Calculated properties

cubic radium tin fluoride RaSnF6 (No. 216) by HSE => theoretical Eg 7.97 eV
tetragonal strontium gold oxide Sr3Au2O4 (No. 114) by r²SCAN => theoretical Eg 2.52 eV
monoclinic copper scandium oxide CuSc3O5 (No. 11) by r²SCAN => theoretical Eg 2.46 eV
tetragonal calcium beryllium nitride CaBe2N2 (No. 140) by HSE => theoretical Eg 3.68 eV